Computed values

Formula & Symmetry & Method & Remark & Formation energy referenced to the P4/mmm phases of Sc$_{2}$ZnIn and Lu$_{2}$ZnIn [meV/atom] \\
\hline
LuSc$_{3}$Zn$_{2}$In$_{2}$ & I4mm, no. 107 & rev-vdW-DF2 & doubtful: it includes the strain energy of another functional's geometry & 3.695 \\
LuScZnIn & I4/mmm, no. 139 & rev-vdW-DF2 & doubtful: it includes the strain energy of another functional's geometry & 3.850 \\